[r2SCAN] CeCo4B4-type DyRh4B4: nearest neighbours (B–B) = 1.80 Å, nearest neighbours (Rh–B) = 2.19 Å, nearest neighbours (Dy–Rh) = 2.94 Å
[r2SCAN] Na2Tl3RhF9 (#164): nearest neighbours (Rh–F) = 1.93 Å, nearest neighbours (Na–F) = 2.25 Å, nearest neighbours (Tl–F) = 2.57 Å
[r2SCAN] ZrZn8 (#139): nearest neighbours (Zn–Zn) = 2.60 Å, nearest neighbours (Zr–Zn) = 2.83 Å
[r2SCAN] Er11In6Si4 (#139): nearest neighbours (Er–Si) = 2.78 Å, nearest neighbours (In–In) = 2.91 Å, nearest neighbours (Er–In) = 3.04 Å
[r2SCAN] Pt6CuIn (#123): nearest neighbours (Pt–Cu) = 2.73 Å, nearest neighbours (Pt–Pt) = 2.73 Å, nearest neighbours (Pt–In) = 2.79 Å
[r²SCAN+rVV10] Cs3NaPt2(CN)8·3H2O (#15): nearest neighbours (O–H) = 0.97 Å, nearest neighbours (C–N) = 1.16 Å, nearest neighbours (Pt–C) = 1.97 Å, nearest neighbours (Na–O) = 2.32 Å, nearest neighbours (Cs–O) = 2.98 Å, nearest neighbours (Cs–N) = 3.13 Å
[r²SCAN+rVV10] BiPSe4 (C2/c): nearest neighbours (P–Se) = 2.20 Å, nearest neighbours (Bi–Se) = 2.77 Å
[r²SCAN+rVV10] Sr2Cu2ThSe5 (#12): nearest neighbours (Cu–Se) = 2.43 Å, nearest neighbours (Th–Se) = 2.90 Å, nearest neighbours (Sr–Se) = 3.06 Å
[r2SCAN] YCo4Sn2Ge4 (I-42m): nearest neighbours (Co–Ge) = 2.28 Å, nearest neighbours (Co–Sn) = 2.56 Å, nearest neighbours (Y–Ge) = 3.02 Å
[r2SCAN] Y2Pt4Al3Si (#115): nearest neighbours (Pt–Al) = 2.45 Å, nearest neighbours (Pt–Si) = 2.48 Å, nearest neighbours (Y–Pt) = 3.15 Å
[r²SCAN+rVV10] LiAuI3 (#2): nearest neighbours (Au–I) = 2.61 Å, nearest neighbours (Li–I) = 2.86 Å
[r2SCAN] SrZnB2O5 (C2): nearest neighbours (B–O) = 1.36 Å, nearest neighbours (Zn–O) = 1.95 Å, nearest neighbours (Sr–O) = 2.56 Å
[r2SCAN] ZrPSe (Immm): nearest neighbours (P–P) = 2.30 Å, nearest neighbours (Zr–Se) = 2.75 Å
[r2SCAN] ErIrGe (#62): nearest neighbours (Ir–Ge) = 2.53 Å, nearest neighbours (Er–Ge) = 2.94 Å
[r²SCAN+U] K3Mn(CO3)(PO4) (P21/m): nearest neighbours (C–O) = 1.28 Å, nearest neighbours (P–O) = 1.54 Å, nearest neighbours (Mn–O) = 2.08 Å, nearest neighbours (K–O) = 2.68 Å
[r2SCAN] TaCo2B4 (#71): nearest neighbours (B–B) = 1.79 Å, nearest neighbours (Co–B) = 2.00 Å, nearest neighbours (Ta–B) = 2.37 Å
[r²SCAN+rVV10] Tl2PaNp2Se6 (#12): nearest neighbours (Pa–Se) = 2.87 Å, nearest neighbours (Np–Se) = 2.93 Å, nearest neighbours (Tl–Se) = 3.29 Å
[r²SCAN+rVV10] CdOH (#12): nearest neighbours (O–H) = 0.97 Å, nearest neighbours (Cd–O) = 2.29 Å
[r²SCAN+rVV10] HfVSe4 (P2/m): nearest neighbours (V–Se) = 2.53 Å, nearest neighbours (Hf–Se) = 2.63 Å
[r2SCAN] Y12Pt6In (#204): nearest neighbours (Y–Pt) = 2.69 Å, nearest neighbours (Y–In) = 3.50 Å
[r2SCAN] TiVMnCo (#99): nearest neighbours (V–Mn) = 2.46 Å, nearest neighbours (V–Co) = 2.53 Å, nearest neighbours (Ti–Co) = 2.56 Å
[r2SCAN] La3Zn4Ge2 (#12): nearest neighbours (Zn–Zn) = 2.53 Å, nearest neighbours (Zn–Ge) = 2.56 Å, nearest neighbours (La–Zn) = 3.13 Å
[r²SCAN+rVV10] C16H14N4O4 (#14): nearest neighbours (C–H) = 1.08 Å, nearest neighbours (H–O) = 1.09 Å, nearest neighbours (C–N) = 1.15 Å, nearest neighbours (C–O) = 1.22 Å, nearest neighbours (C–C) = 1.38 Å
[r2SCAN] Y4CoAg (C2/c): nearest neighbours (Y–Co) = 2.72 Å, nearest neighbours (Y–Ag) = 3.04 Å
[r²SCAN+U+rVV10] Tl3MnBr5 (#140): nearest neighbours (Mn–Br) = 2.50 Å, nearest neighbours (Tl–Br) = 3.23 Å
[r2SCAN] Sc2OSe2 (#72): nearest neighbours (Sc–O) = 2.13 Å, nearest neighbours (Sc–Se) = 2.65 Å
[r2SCAN] SrPb3 (#221): nearest neighbours (Sr–Pb) = 3.54 Å
[r2SCAN] Sr3Ca4Sn3N2 (#65): nearest neighbours (Sr–N) = 2.43 Å, nearest neighbours (Ca–N) = 2.44 Å, nearest neighbours (Sn–Sn) = 3.19 Å, nearest neighbours (Ca–Sn) = 3.40 Å
[r2SCAN] LaZn2Al3 (#191): nearest neighbours (Zn–Al) = 2.65 Å, nearest neighbours (La–Zn) = 3.24 Å
[r2SCAN] Ce3Pd4Si4 (#71): nearest neighbours (Si–Si) = 2.39 Å, nearest neighbours (Pd–Si) = 2.43 Å, nearest neighbours (Ce–Pd) = 3.18 Å, nearest neighbours (Ce–Si) = 3.18 Å
[r2SCAN] Rh3AuZn4 (#47): nearest neighbours (Rh–Zn) = 2.54 Å, nearest neighbours (Au–Zn) = 2.62 Å
[r2SCAN] Y5Ni2Cu (#140): nearest neighbours (Ni–Ni) = 2.64 Å, nearest neighbours (Y–Ni) = 2.85 Å, nearest neighbours (Y–Cu) = 3.17 Å